Calculated properties

| formula | system | functional | remark | result |
|---|---|---|---|---|
| gaseous Ir(OAc) | name: (acetato)iridium | ωB97M-V//ωB97X-D3(BJ) | a ground state's spin is unsure; not a one-electron transition, so may not be a spectrum's first strong band | cation energy change on optimisation from the neutral molecule's geometry -0.62 eV |
| gaseous W(CO)5(CNMe) | name: pentacarbonyl(methyl isocyanide)tungsten | ωB97M-V//ωB97X-D3(BJ) | - | cation energy change on optimisation from the neutral molecule's geometry -0.21 eV |
| gaseous AsN | name: arsenic mononitride | ωB97M-V//ωB97X-D3(BJ) | - | cation energy change on optimisation from the neutral molecule's geometry -0.08 eV; energy of the relaxed anion relative to the anion at the neutral geometry -0.11 eV |
| gaseous InHEt2 | name: diethylhydridoindium | ωB97M-V//ωB97X-D3(BJ) | - | cation energy change on optimisation from the neutral molecule's geometry -0.87 eV |
| gaseous EtCp | name: ethylcyclopentadienyl radical | ωB97M-V//ωB97X-D3(BJ) | a ground state's spin is unsure; spin-contaminated | cation energy change on optimisation from the neutral molecule's geometry 0.02 eV |
| gaseous GaOBr | name: bromooxogallium | ωB97M-V//ωB97X-D3(BJ) | - | cation energy change on optimisation from the neutral molecule's geometry -0.24 eV; energy of the relaxed anion relative to the anion at the neutral geometry -1.02 eV |
| gaseous Pt(C2H4)(CO)2 | name: dicarbonyl(ethylene)platinum | ωB97M-V//ωB97X-D3(BJ) | - | cation energy change on optimisation from the neutral molecule's geometry -0.91 eV; energy of the relaxed anion relative to the anion at the neutral geometry -0.09 eV |
| gaseous GaMe(NCO) | name: (isocyanato)(methyl)gallium | ωB97M-V//ωB97X-D3(BJ) | - | cation energy change on optimisation from the neutral molecule's geometry -1.16 eV; energy of the relaxed anion relative to the anion at the neutral geometry -0.48 eV |